{"formula": "short-circuited W(110)/Hf0.5Zr0.5O2(001)/W(110) capacitor with a polar Pca2_1 film", "case": "8 cation planes thick, ordered alloy, bcc W strained to fit the film, abrupt single-domain model, polarization counted from cubic fluorite, with 1/2 O removed and 1/2 F added for each outermost cation at its top interface, polarized away from the top interface", "xc": "RPBE on r²SCAN+rVV10 geometries", "remark": "not checked against measurements; includes any change in the interface's reconstruction", "energy change from the stoichiometric interface (relative to O2 and F2 at 0 K, uncorrected) [eV per O replaced]": 0.37}